compound & case & method & remark & core-level F 1s binding-energy shift (relative to F bonded to Si in gaseous SiF4) [eV] \\
\hline
bare monoclinic HfO2(-111) & F atom (bonded to Si; F-Si 1.63 Å) of intact adsorbed SiF4, coverage 0.76 per nm² & PBEsol ΔSCF on r2SCAN+rVV10 geometries & not checked against measurements; at best metastable, as a reacted form is lower & -3.85 \\